[DD-PBE0 on HSE06 geometries] antiferrodistortive strontium titanium oxide, point defect Ru_Ti, +1 charge state, S = 3/2, symmetry close to C1 (remark: some of the distortion may be the host's own): N↑ − N↓ summed over all O atoms = 1.00 electrons, N↑ − N↓ summed over all Ru atoms = 1.96 electrons, N↑ − N↓ summed over all Sr atoms = 0.02 electrons, N↑ − N↓ summed over all Ti atoms = 0.03 electrons
[r²SCAN on HSE06 geometries] rutile (titania), point defect Pt_Ti, +2 charge state, S = 1, near-C1 symmetry: N↑ − N↓ summed over all O atoms = 1.58 electrons, N↑ − N↓ summed over all Pt atoms = 0.52 electrons, N↑ − N↓ summed over all Ti atoms = -0.10 electrons
[PBEsol on HSE06 geometries] rutile stannic oxide (P4₂/mnm), point defect Sc_Sn, charge +1, spin 1, approx. C2v (remark: not a gapped ground state in this method): N↑ − N↓ summed over all O atoms = 2.07 electrons, N↑ − N↓ summed over all Sc atoms = -0.02 electrons, N↑ − N↓ summed over all Sn atoms = -0.05 electrons
[DD-PBE0 on HSE06 geometries] monoclinic zirconium oxide (P2₁/c), point defect Ru_Zr, +1 charge state, S = 3/2, symmetry close to C1: N↑ − N↓ summed over all O atoms = 0.84 electrons, N↑ − N↓ summed over all Ru atoms = 2.12 electrons, N↑ − N↓ summed over all Zr atoms = 0.04 electrons